How well do first-principles methods describe CaCu (P21/m)?

Density: calculated: DFT-r2SCAN 3.65 g/cm³ | expt.: 3.53 g/cm³ (β, X-ray diffraction)